First-principles data

At the HSE06 on r2SCAN+rVV10 geometries level, SrTiO3 in the perovskite structure with 6 Y and 6 Al substituting for Sr and Ti, respectively, per 8 f.u. (a single unstressed quasi-random cell) (remark: not checked against measurements) shows a formation energy relative to 0.25 perovskite SrTiO3 + 0.75 perovskite YAlO3 of 174.1 meV per formula unit.